Task: estimate the r2SCAN result for CdSbS₂Cl (Pnma, #62).
Answer: convex hull distance ΔE_hull 0.0 meV atom⁻¹, cohesive energy 2.90 eV atom⁻¹, crystallographic density Dx 4.63 g cm⁻³ and energy of formation including the spin-orbit interaction -0.731 eV atom⁻¹

Q: What does r2SCAN+rVV10 give for SnIn₄Se₇ (Pc, #7)?
A: The mean Bader charge on indium atoms is 1.11 e, the mean Bader charge on tin atoms is 0.92 e and the mean Bader charge on selenium atoms is -0.77 e.

Q: What does HSE06 give for monoclinic zinc orthoborate?
A: The calculated bandgap energy is 4.79 eV.

Task: estimate the r2SCAN with spin–orbit coupling result for Ba2TeSe (R-3m).
Answer: spin-orbit splitting energy Δ0 of the valence band 0.67 eV, spin-orbit-induced spin splitting in the valence band 0.00 meV, spin-splitting parameter α of the valence band 0.00 eV Å, spin-splitting energy ΔE (CB) 0.00 meV and conduction-band spin-splitting coefficient α 0.00 eV Å

Q: What does r2SCAN+rVV10 give for Cd₂Cs₂Te₂Se (C2/m, #12)?
A: The electron effective mass along [010] is 0.21 mₑ, the effective electron mass at 7° to the a direction is 0.45 mₑ and the electron mass 7° off the ab-plane normal is 3.5 mₑ.

Q: What does r2SCAN give for Al₈YLa₃ (P3m1, #156)?
A: The shortest Al–Al distance is 2.78 angstrom, the La–Al nearest-neighbor distance is 3.29 angstrom and the Y–Al nearest-neighbor distance is 3.29 angstrom.

Task: estimate the r2SCAN result for Bi₂AuMg₆ (P6̄2m, #189).
Answer: bulk modulus K 49 GPa

Task: estimate the r2SCAN result for Sn₄Ga₃AgSr₂ (P4̄m2, #115).
Answer: real part of the dielectric function at 633 nm 3.8 and dielectric loss factor ε″ at 633 nm wavelength 29

Q: What does r2SCAN give for Sc5ZrNi6 (Cmmm)?
A: The volume-normalized absorption cross section of a small nanosphere in water (400–700 nm) is 19 μm²/μm³ and the volume-normalized absorption cross section of a small nanosphere in water (700–1350 nm) is 9.7 μm²/μm³.

Q: What does r2SCAN give for Sc6AlP2Se3 (C2/m)?
A: The Bader volume averaged over Sc sites is 11.5 Å3, the Bader volume averaged over Al sites is 29.7 Å3, the Bader volume averaged over P sites is 28.0 Å3 and the Bader volume averaged over Se sites is 29.3 Å3.

Task: estimate the r2SCAN result for FeSbTe (P2₁/c, #14).
Answer: magnetic moment per atom 0.00 μB per atom

Q: What does r2SCAN+U give for CoMg₄O₅ (P1̄, #2)?
A: The convex hull distance ΔE_hull is 2 meV atom⁻¹ and the crystallographic density Dx is 4.18 g cm⁻³.